Computed values

r2SCAN molecular dynamics run on chlorinated rutile TiO2(110), with 2.6 terminal Cl and 2.6 bridging Cl per nm², recoil ejection of Cl from the surface, momentum imparted along the outward normal to the topmost atom, Cl, held to the surface by 1 Cl-Ti bond, 1.15 nm² surface cell at 0 K (remark: not checked against measurements) finished: outward kinetic energy of escaped chlorine (estimated, 4.646 eV recoil) = 0.18 eV, outward kinetic energy of escaped chlorine (estimated, 6.093 eV recoil) = 1.72 eV